Relaxed structures from a DFT study of NbAl3 (I4/mmm); D022 structure, under a constant hydrostatic pressure of 8 GPa, in tension along [001]

They can include metastable forms, forms that only their symmetry keeps from distorting, and reference structures, such as a clean host or a free molecule. Many lattices were held, and may come from another functional.

The crystal (NbAl3), relaxed in r2SCAN with the lattice free, under a hydrostatic pressure of 8 GPa:
{"group": "I4/mmm", "cell": {"a": 3.767, "c": 8.414}, "sites": [["Al", "2b", 0, 0, 0.5], ["Al", "4d", 0, 0.5, 0.25], ["Nb", "2a", 0, 0, 0]]}

The crystal (NbAl3), relaxed in r2SCAN with its tensile strain held at 1% and its other strains free, under a hydrostatic pressure of 8 GPa:
{"group": "I4/mmm", "cell": {"a": 3.761, "c": 8.498}, "sites": [["Al", "2b", 0, 0, 0.5], ["Al", "4d", 0, 0.5, 0.25], ["Nb", "2a", 0, 0, 0]]}

The crystal (NbAl3), relaxed in r2SCAN with its tensile strain held at 2.5% and its other strains free, under a hydrostatic pressure of 8 GPa:
{"group": "I4/mmm", "cell": {"a": 3.753, "c": 8.624}, "sites": [["Al", "2b", 0, 0, 0.5], ["Al", "4d", 0, 0.5, 0.25], ["Nb", "2a", 0, 0, 0]]}

The crystal (NbAl3), relaxed in r2SCAN with its tensile strain held at 5% and its other strains free, under a hydrostatic pressure of 8 GPa:
{"group": "I4/mmm", "cell": {"a": 3.742, "c": 8.834}, "sites": [["Al", "2b", 0, 0, 0.5], ["Al", "4d", 0, 0.5, 0.25], ["Nb", "2a", 0, 0, 0]]}

The crystal (NbAl3), relaxed in r2SCAN with its tensile strain held at 7.5% and its other strains free, under a hydrostatic pressure of 8 GPa:
{"group": "I4/mmm", "cell": {"a": 3.733, "c": 9.045}, "sites": [["Al", "2b", 0, 0, 0.5], ["Al", "4d", 0, 0.5, 0.25], ["Nb", "2a", 0, 0, 0]]}

The crystal (NbAl3), relaxed in r2SCAN with its tensile strain held at 10% and its other strains free, under a hydrostatic pressure of 8 GPa:
{"group": "I4/mmm", "cell": {"a": 3.725, "c": 9.255}, "sites": [["Al", "2b", 0, 0, 0.5], ["Al", "4d", 0, 0.5, 0.25], ["Nb", "2a", 0, 0, 0]]}

The crystal (NbAl3), relaxed in r2SCAN with its tensile strain held at 12.5% and its other strains free, under a hydrostatic pressure of 8 GPa:
{"group": "I4/mmm", "cell": {"a": 3.718, "c": 9.466}, "sites": [["Al", "2b", 0, 0, 0.5], ["Al", "4d", 0, 0.5, 0.25], ["Nb", "2a", 0, 0, 0]]}

The crystal (NbAl3), relaxed in r2SCAN with its tensile strain held at 15% and its other strains free, under a hydrostatic pressure of 8 GPa:
{"group": "I4/mmm", "cell": {"a": 3.712, "c": 9.676}, "sites": [["Al", "2b", 0, 0, 0.5], ["Al", "4d", 0, 0.5, 0.25], ["Nb", "2a", 0, 0, 0]]}

The crystal (NbAl3), relaxed in r2SCAN with its tensile strain held at 17.5% and its other strains free, under a hydrostatic pressure of 8 GPa:
{"group": "I4/mmm", "cell": {"a": 3.705, "c": 9.886}, "sites": [["Al", "2b", 0, 0, 0.5], ["Al", "4d", 0, 0.5, 0.25], ["Nb", "2a", 0, 0, 0]]}

The crystal (NbAl3), relaxed in r2SCAN with its tensile strain held at 20% and its other strains free, under a hydrostatic pressure of 8 GPa:
{"group": "I4/mmm", "cell": {"a": 3.699, "c": 10.097}, "sites": [["Al", "2b", 0, 0, 0.5], ["Al", "4d", 0, 0.5, 0.25], ["Nb", "2a", 0, 0, 0]]}

The crystal (NbAl3), relaxed in r2SCAN with its tensile strain held at 22.5% and its other strains free, under a hydrostatic pressure of 8 GPa:
{"group": "I4/mmm", "cell": {"a": 3.693, "c": 10.307}, "sites": [["Al", "2b", 0, 0, 0.5], ["Al", "4d", 0, 0.5, 0.25], ["Nb", "2a", 0, 0, 0]]}

The crystal (NbAl3), relaxed in r2SCAN with its tensile strain held at 25% and its other strains free, under a hydrostatic pressure of 8 GPa:
{"group": "I4/mmm", "cell": {"a": 3.687, "c": 10.517}, "sites": [["Al", "2b", 0, 0, 0.5], ["Al", "4d", 0, 0.5, 0.25], ["Nb", "2a", 0, 0, 0]]}

The crystal (NbAl3), relaxed in r2SCAN with its tensile strain held at 30% and its other strains free, under a hydrostatic pressure of 8 GPa:
{"group": "I4/mmm", "cell": {"a": 3.676, "c": 10.938}, "sites": [["Al", "2b", 0, 0, 0.5], ["Al", "4d", 0, 0.5, 0.25], ["Nb", "2a", 0, 0, 0]]}

The crystal (NbAl3), relaxed in r2SCAN with its tensile strain held at 32.5% and its other strains free, under a hydrostatic pressure of 8 GPa:
{"group": "I4/mmm", "cell": {"a": 3.671, "c": 11.148}, "sites": [["Al", "2b", 0, 0, 0.5], ["Al", "4d", 0, 0.5, 0.25], ["Nb", "2a", 0, 0, 0]]}

The crystal (NbAl3), relaxed in r2SCAN with its tensile strain held at 27.5% and its other strains free, under a hydrostatic pressure of 8 GPa:
{"group": "I4/mmm", "cell": {"a": 3.681, "c": 10.728}, "sites": [["Al", "2b", 0, 0, 0.5], ["Al", "4d", 0, 0.5, 0.25], ["Nb", "2a", 0, 0, 0]]}

The crystal (NbAl3), relaxed in PBEsol with the lattice free, under a hydrostatic pressure of 8 GPa:
{"group": "I4/mmm", "cell": {"a": 3.759, "c": 8.408}, "sites": [["Al", "2b", 0, 0, 0.5], ["Al", "4d", 0, 0.5, 0.25], ["Nb", "2a", 0, 0, 0]]}

The crystal (NbAl3), relaxed in PBEsol with its tensile strain held at 1% and its other strains free, under a hydrostatic pressure of 8 GPa:
{"group": "I4/mmm", "cell": {"a": 3.753, "c": 8.492}, "sites": [["Al", "2b", 0, 0, 0.5], ["Al", "4d", 0, 0.5, 0.25], ["Nb", "2a", 0, 0, 0]]}

The crystal (NbAl3), relaxed in PBEsol with its tensile strain held at 2.5% and its other strains free, under a hydrostatic pressure of 8 GPa:
{"group": "I4/mmm", "cell": {"a": 3.745, "c": 8.619}, "sites": [["Al", "2b", 0, 0, 0.5], ["Al", "4d", 0, 0.5, 0.25], ["Nb", "2a", 0, 0, 0]]}

The crystal (NbAl3), relaxed in PBEsol with its tensile strain held at 5% and its other strains free, under a hydrostatic pressure of 8 GPa:
{"group": "I4/mmm", "cell": {"a": 3.734, "c": 8.829}, "sites": [["Al", "2b", 0, 0, 0.5], ["Al", "4d", 0, 0.5, 0.25], ["Nb", "2a", 0, 0, 0]]}

The crystal (NbAl3), relaxed in PBEsol with its tensile strain held at 7.5% and its other strains free, under a hydrostatic pressure of 8 GPa:
{"group": "I4/mmm", "cell": {"a": 3.725, "c": 9.039}, "sites": [["Al", "2b", 0, 0, 0.5], ["Al", "4d", 0, 0.5, 0.25], ["Nb", "2a", 0, 0, 0]]}

The crystal (NbAl3), relaxed in PBEsol with its tensile strain held at 10% and its other strains free, under a hydrostatic pressure of 8 GPa:
{"group": "I4/mmm", "cell": {"a": 3.717, "c": 9.249}, "sites": [["Al", "2b", 0, 0, 0.5], ["Al", "4d", 0, 0.5, 0.25], ["Nb", "2a", 0, 0, 0]]}

The crystal (NbAl3), relaxed in PBEsol with its tensile strain held at 12.5% and its other strains free, under a hydrostatic pressure of 8 GPa:
{"group": "I4/mmm", "cell": {"a": 3.71, "c": 9.459}, "sites": [["Al", "2b", 0, 0, 0.5], ["Al", "4d", 0, 0.5, 0.25], ["Nb", "2a", 0, 0, 0]]}

The crystal (NbAl3), relaxed in PBEsol with its tensile strain held at 15% and its other strains free, under a hydrostatic pressure of 8 GPa:
{"group": "I4/mmm", "cell": {"a": 3.703, "c": 9.67}, "sites": [["Al", "2b", 0, 0, 0.5], ["Al", "4d", 0, 0.5, 0.25], ["Nb", "2a", 0, 0, 0]]}

The crystal (NbAl3), relaxed in PBEsol with its tensile strain held at 17.5% and its other strains free, under a hydrostatic pressure of 8 GPa:
{"group": "I4/mmm", "cell": {"a": 3.696, "c": 9.88}, "sites": [["Al", "2b", 0, 0, 0.5], ["Al", "4d", 0, 0.5, 0.25], ["Nb", "2a", 0, 0, 0]]}

The crystal (NbAl3), relaxed in PBEsol with its tensile strain held at 20% and its other strains free, under a hydrostatic pressure of 8 GPa:
{"group": "I4/mmm", "cell": {"a": 3.69, "c": 10.09}, "sites": [["Al", "2b", 0, 0, 0.5], ["Al", "4d", 0, 0.5, 0.25], ["Nb", "2a", 0, 0, 0]]}

The crystal (NbAl3), relaxed in PBEsol with its tensile strain held at 22.5% and its other strains free, under a hydrostatic pressure of 8 GPa:
{"group": "I4/mmm", "cell": {"a": 3.684, "c": 10.3}, "sites": [["Al", "2b", 0, 0, 0.5], ["Al", "4d", 0, 0.5, 0.25], ["Nb", "2a", 0, 0, 0]]}

The crystal (NbAl3), relaxed in PBEsol with its tensile strain held at 25% and its other strains free, under a hydrostatic pressure of 8 GPa:
{"group": "I4/mmm", "cell": {"a": 3.679, "c": 10.511}, "sites": [["Al", "2b", 0, 0, 0.5], ["Al", "4d", 0, 0.5, 0.25], ["Nb", "2a", 0, 0, 0]]}

The crystal (NbAl3), relaxed in PBEsol with its tensile strain held at 30% and its other strains free, under a hydrostatic pressure of 8 GPa:
{"group": "I4/mmm", "cell": {"a": 3.668, "c": 10.931}, "sites": [["Al", "2b", 0, 0, 0.5], ["Al", "4d", 0, 0.5, 0.25], ["Nb", "2a", 0, 0, 0]]}

The crystal (NbAl3), relaxed in PBEsol with its tensile strain held at 32.5% and its other strains free, under a hydrostatic pressure of 8 GPa:
{"group": "I4/mmm", "cell": {"a": 3.663, "c": 11.141}, "sites": [["Al", "2b", 0, 0, 0.5], ["Al", "4d", 0, 0.5, 0.25], ["Nb", "2a", 0, 0, 0]]}

The crystal (NbAl3), relaxed in PBEsol with its tensile strain held at 35% and its other strains free, under a hydrostatic pressure of 8 GPa:
{"group": "I4/mmm", "cell": {"a": 3.658, "c": 11.351}, "sites": [["Al", "2b", 0, 0, 0.5], ["Al", "4d", 0, 0.5, 0.25], ["Nb", "2a", 0, 0, 0]]}

The crystal (NbAl3), relaxed in PBEsol with its tensile strain held at 27.5% and its other strains free, under a hydrostatic pressure of 8 GPa:
{"group": "I4/mmm", "cell": {"a": 3.673, "c": 10.721}, "sites": [["Al", "2b", 0, 0, 0.5], ["Al", "4d", 0, 0.5, 0.25], ["Nb", "2a", 0, 0, 0]]}

The crystal (NbAl3), relaxed in RPBE with the lattice free, under a hydrostatic pressure of 8 GPa:
{"group": "I4/mmm", "cell": {"a": 3.802, "c": 8.501}, "sites": [["Al", "2b", 0, 0, 0.5], ["Al", "4d", 0, 0.5, 0.25], ["Nb", "2a", 0, 0, 0]]}

The crystal (NbAl3), relaxed in RPBE with its tensile strain held at 1% and its other strains free, under a hydrostatic pressure of 8 GPa:
{"group": "I4/mmm", "cell": {"a": 3.796, "c": 8.586}, "sites": [["Al", "2b", 0, 0, 0.5], ["Al", "4d", 0, 0.5, 0.25], ["Nb", "2a", 0, 0, 0]]}

The crystal (NbAl3), relaxed in RPBE with its tensile strain held at 2.5% and its other strains free, under a hydrostatic pressure of 8 GPa:
{"group": "I4/mmm", "cell": {"a": 3.788, "c": 8.714}, "sites": [["Al", "2b", 0, 0, 0.5], ["Al", "4d", 0, 0.5, 0.25], ["Nb", "2a", 0, 0, 0]]}

The crystal (NbAl3), relaxed in RPBE with its tensile strain held at 5% and its other strains free, under a hydrostatic pressure of 8 GPa:
{"group": "I4/mmm", "cell": {"a": 3.777, "c": 8.926}, "sites": [["Al", "2b", 0, 0, 0.5], ["Al", "4d", 0, 0.5, 0.25], ["Nb", "2a", 0, 0, 0]]}

The crystal (NbAl3), relaxed in RPBE with its tensile strain held at 7.5% and its other strains free, under a hydrostatic pressure of 8 GPa:
{"group": "I4/mmm", "cell": {"a": 3.767, "c": 9.139}, "sites": [["Al", "2b", 0, 0, 0.5], ["Al", "4d", 0, 0.5, 0.25], ["Nb", "2a", 0, 0, 0]]}

The crystal (NbAl3), relaxed in RPBE with its tensile strain held at 10% and its other strains free, under a hydrostatic pressure of 8 GPa:
{"group": "I4/mmm", "cell": {"a": 3.76, "c": 9.351}, "sites": [["Al", "2b", 0, 0, 0.5], ["Al", "4d", 0, 0.5, 0.25], ["Nb", "2a", 0, 0, 0]]}

The crystal (NbAl3), relaxed in RPBE with its tensile strain held at 12.5% and its other strains free, under a hydrostatic pressure of 8 GPa:
{"group": "I4/mmm", "cell": {"a": 3.752, "c": 9.564}, "sites": [["Al", "2b", 0, 0, 0.5], ["Al", "4d", 0, 0.5, 0.25], ["Nb", "2a", 0, 0, 0]]}

The crystal (NbAl3), relaxed in RPBE with its tensile strain held at 15% and its other strains free, under a hydrostatic pressure of 8 GPa:
{"group": "I4/mmm", "cell": {"a": 3.746, "c": 9.777}, "sites": [["Al", "2b", 0, 0, 0.5], ["Al", "4d", 0, 0.5, 0.25], ["Nb", "2a", 0, 0, 0]]}

The crystal (NbAl3), relaxed in RPBE with its tensile strain held at 17.5% and its other strains free, under a hydrostatic pressure of 8 GPa:
{"group": "I4/mmm", "cell": {"a": 3.738, "c": 9.989}, "sites": [["Al", "2b", 0, 0, 0.5], ["Al", "4d", 0, 0.5, 0.25], ["Nb", "2a", 0, 0, 0]]}

The crystal (NbAl3), relaxed in RPBE with its tensile strain held at 20% and its other strains free, under a hydrostatic pressure of 8 GPa:
{"group": "I4/mmm", "cell": {"a": 3.734, "c": 10.202}, "sites": [["Al", "2b", 0, 0, 0.5], ["Al", "4d", 0, 0.5, 0.25], ["Nb", "2a", 0, 0, 0]]}

The crystal (NbAl3), relaxed in RPBE with its tensile strain held at 22.5% and its other strains free, under a hydrostatic pressure of 8 GPa:
{"group": "I4/mmm", "cell": {"a": 3.725, "c": 10.414}, "sites": [["Al", "2b", 0, 0, 0.5], ["Al", "4d", 0, 0.5, 0.25], ["Nb", "2a", 0, 0, 0]]}

The crystal (NbAl3), relaxed in RPBE with its tensile strain held at 25% and its other strains free, under a hydrostatic pressure of 8 GPa:
{"group": "I4/mmm", "cell": {"a": 3.72, "c": 10.627}, "sites": [["Al", "2b", 0, 0, 0.5], ["Al", "4d", 0, 0.5, 0.25], ["Nb", "2a", 0, 0, 0]]}

The crystal (NbAl3), relaxed in RPBE with its tensile strain held at 30% and its other strains free, under a hydrostatic pressure of 8 GPa:
{"group": "I4/mmm", "cell": {"a": 3.711, "c": 11.052}, "sites": [["Al", "2b", 0, 0, 0.5], ["Al", "4d", 0, 0.5, 0.25], ["Nb", "2a", 0, 0, 0]]}

The crystal (NbAl3), relaxed in RPBE with its tensile strain held at 32.5% and its other strains free, under a hydrostatic pressure of 8 GPa:
{"group": "I4/mmm", "cell": {"a": 3.705, "c": 11.264}, "sites": [["Al", "2b", 0, 0, 0.5], ["Al", "4d", 0, 0.5, 0.25], ["Nb", "2a", 0, 0, 0]]}

The crystal (NbAl3), relaxed in RPBE with its tensile strain held at 27.5% and its other strains free, under a hydrostatic pressure of 8 GPa:
{"group": "I4/mmm", "cell": {"a": 3.716, "c": 10.839}, "sites": [["Al", "2b", 0, 0, 0.5], ["Al", "4d", 0, 0.5, 0.25], ["Nb", "2a", 0, 0, 0]]}
